- bare NiSi (010) substrate (Pnma axes, b < a, c), Co atom (bonded to 4 C and Co) of intact adsorbed dicobalt hexacarbonyl tert-butylacetylene, surface coverage 0.44 nm⁻²: RPBE ΔSCF on r2SCAN+rVV10 geometries (remark: not checked against measurements; the thin slab distorts; the surface is metastable, as it has a lower form; partly dissociated, with a bond stretched by over 18%; a bond of the surface opens; less sure for a transition metal in a compound) core-level Co 2p3/2 binding-energy shift (relative to Co bonded to 5 C and Co in gaseous CCTBA, after adding the adsorbate-free surface's work function) -2.44 eV
- pristine AlN (10-10) facet, surface Al atom (bonded to 3 N, and to N of the adsorbate; level with the adsorbate-free surface's top heavy atom) beside intact adsorbed Hf(NEtMe)4, surface coverage 0.59 nm⁻²: r2SCAN ΔSCF on r2SCAN+rVV10 geometries (remark: its lab check passed, but had no case like this; partly dissociated, with a bond stretched by over 18%; its calibration, in a metal, may not carry over; at best metastable, as a reacted form is lower) Al 2p3/2 BE (vs. E_vac of the adsorbate-free surface, one-point calibration to experiment) 78.04 eV
- reaction H2O2* → 2 OH* on Rh(111) precovered with 1.3 hfac per nm², 1.57 nm² cell, hfac: hexafluoroacetylacetonate: RPBE//rev-vdW-DF2 (remark: the saddle is mainly another motion than the bond's breaking; the clean surface's value is doubtful; the clean surface's cell may differ in width) TS energy shift, covered minus clean surface, gas-referenced -0.23 eV
- amorphous Ta2O5, reaction Ta-O + CH3OH → Ta-OCH3 + H-O of one molecule with one Ta-O bond, at one 1.97 Å bond picked for a low transition state and for a low product, with the attacked Ta bonded to 6 O, and the leaving O to 2 Ta at an angle of 171° to the bond: rev-vdW-DF2 on r2SCAN+rVV10 geometries (remark: the same calculation in r2SCAN+rVV10 missed its lab check on reaction energies; a learned potential made the glass; other bonds change too; the search is unsure in glasses with a metal; the attacked bond doesn't fully break) energy change on reaction, starting from the free gas and the gas-free glass (negative when favoured) -0.39 eV
- additional O atom in a-Mo36Si18N46, averaged over supercells, half-occupancy condition for the most stable site with an ideal triplet O2 gas: RPBE on rescaled r2SCAN geometries (remark: not checked against measurements; a most stable site has a host atom moved to another place, and a lower one may have been missed; a learned potential made the glass) log₁₀(p/bar) of the gas at 25 °C -85.6, log₁₀(p/bar) of the gas at 100 °C -66.4, log₁₀(p/bar) of the gas at 400 °C -32.6
- Mn substituting for Si at the (131) twin boundary in C54 TiSi2, 1.37 solute atoms per nm², with a the shortest axis and c the longest: RPBE (remark: not checked against measurements) E_seg at the most stable site vs. the same site type in bulk TiSi2 (negative if bound) -0.75 eV
- amorphous Ga-Zn-O with Ga:Zn = 1:1, O atom (of a hydroxyl; neighbours Zn at 1.91 Å (which has 4 O), Zn at 1.99 Å (4 O), Ga at 2.35 Å (5 O); H at 0.993 Å; 0.99 Å from the defect) at interstitial H (charge +1; as a hydroxyl; nearest metals Zn at 2.2 Å, Zn at 2.5 Å, Ga at 2.7 Å, Zn at 2.7 Å and Ga at 2.8 Å), 1 eV broadening applied, energy calibrant: measured ZnO peak: LAK with a full core hole on r2SCAN geometries (remark: not checked against measurements; a learned potential made the glass; includes a lasting rearrangement of the glass) peak absorption cross section at the oxygen K edge (1st peak out of 2) 0.83 Mb, O K-edge XANES peak height (absolute cross section, 2nd of 2 peaks) 1.16 Mb
- O_i near the Al2SiO5/GaN(0001) interface, 1.3 Å into amorphous Al2SiO5 from interface 2 (N face, (000-1), of GaN against Al2SiO5), bonded to 2 Al + 1 Si at charge +2 and to 3 Al at charge -2: HISS (remark: one site in one model; the defect moves or rebonds away from this site; its depth differs with its charge; the same calculation in HSE06 missed its lab check) effective electron correlation energy, U_eff, of the defect in charge state 0 2.89 eV